First-principles data

Formula; Symmetry; System; Functional; Remark; E_f [eV atom⁻¹]; expt.
MnFe2PtPd8; Pmm2; -; PBEsol; -; -0.14; -
Sb2Se3; P21/m; -; PBE; -; -0.24; Sb2Se3 (Pnma): formation enthalpy = -128.7 kJ/mol (298.15 K, weighted average of two determinations, calorimetry)
Sr5Sb3O12; P-1, triclinic; -; MACE-MPA-0 (machine-learned potential); -; -2.39; -
LiPtF6; R-3, rhombohedral; -; SevenNet-l3i5 (machine-learned potential); -; -1.73; -
CsCuMoS4; F-43m; -; PET-OMat-S (machine-learned potential); -; -0.59; -
Ba3P4; Fdd2, orthorhombic; -; r²SCAN; -; -1.17; -
SnSi5C6; Cm; -; revPBE; doubtful: it includes the strain energy of another functional's geometry; -0.04; -
LiAgF2; R-3m; -; PBE+D3; -; -2.05; -
Cd2AsCl; P3m1; -; AM05; -; -0.32; -
ZnAl; R-3m; -; PBEsol; -; 0.02; -
Cd2SiGeO6; R3, rhombohedral; -; LDA; -; -2.17; -
CuAuO2; R-3m; -; PBEsol; doubtful; 0.02; -
Ag2PbPAs; P4mm, tetragonal; -; PET-OMAD-S (machine-learned potential); -; 0.24; -
WMn2Sn; Fm-3m; -; PBE; -; 0.15; -
InAl2As2Sb; P3m1, trigonal; -; PBEsol; -; -0.24; -
CuIn2Al3O8; Cm, monoclinic; -; r²SCAN; doubtful: it includes the strain energy of another functional's geometry; -2.36; -
beta-zinc pyrovanadate; C2/m, monoclinic; -; PW91; doubtful: it includes the strain energy of another functional's geometry; -2.10; -
Ca2PbSnO6; P4/mmm; -; MACE-MPA-0 (machine-learned potential); -; -1.91; -
MgSnO3; Cm; -; MACE-MPA-0 (machine-learned potential); -; -2.05; -
Al3P2As; Cc, monoclinic; -; PBEsol; -; -0.53; -
Li4Zn2SiGeO8; Pm, monoclinic; -; PBEsol; -; -2.13; -
Zn2GeO3; P3m1, trigonal; -; rev-vdW-DF2; -; -1.29; -
Ca2ZrPbO6; P4/mmm; -; PBE; doubtful: it includes the strain energy of another functional's geometry; -2.29; -
Ti2CN; Pmmm; Pmmm order; TPSS; doubtful: it includes the strain energy of another functional's geometry; -1.41; -